First-principles data

## Sr4P2ClBr (space group P2/m)
r2SCAN results
volume: 31.1 Å³/atom

## Au2PdZn (space group P4/mmm)
MACE-MPA-0 (machine-learned potential) results
bulk modulus K: 128 GPa

## MgTiIrAl (space group F-43m), +0.8% biaxial strain in the (001) plane
r2SCAN results
volume: 15.1 Å³/atom

## CaCu2SiO4 (space group I-42m)
PBEsol+U+D4 results
remark: doubtful: it relaxed to a cell whose proportions differ from the given one's by over 8%
minimum optical phonon frequency ω_min at the Γ point (imaginary modes negative): 89.35 1/cm

## V4SnN2Se (space group P-6m2)
LDA+U results
remark: doubtful
volume: 12.6 Å³/atom

## MgZnHgO3 (space group P2/m), +2% axial strain in the [001] direction
r2SCAN results
remark: doubtful: two programs disagree under PBEsol
shortest Hg–neighbor distance in the first coordination shell: 1.991 Å
maximum first-shell bond length around mercury: 1.994 Å

## TiSiC2 (space group Pmn21)
PBEsol results
Debye temperature from elastic constants: 668.1 K

## VP (space group P63/mmc), starting prototype: wurtzite
PBEsol+DMFT results
largest screened d-shell local moment in the paramagnetic phase: 0.332 μ_B
maximum instantaneous local moment of a d shell: 1.892 μ_B
quasiparticle mass enhancement 1/Z: 1.391

## Cu2Hg2In2Te3S3 (space group P1)
PBEsol+D3(BJ) results
remark: doubtful: it includes the strain energy of another functional's geometry
E_mix (ref. CuHgInTe3 and CuHgInS3, both Cm): 22.37 meV atom⁻¹

## TiWCu (space group P4/nmm), under biaxial strain of +3.6% in the (110) plane, other dimensions fixed
r2SCAN results
total EPC strength λ: 0.298
mean free path l_e of conduction electrons at 300 K: 7.831 nm

## YAg2Ga2 (space group Fmmm)
HSE06 results
theoretical VBM–CBM gap: 0.00 eV

## TiSi3C4 (space group P3m1), +0.8% uniaxial strain along [1-100]
r2SCAN results
E_strain: 0.836 meV atom⁻¹
axial stress under uniaxial loading (tensile positive): 3.165 GPa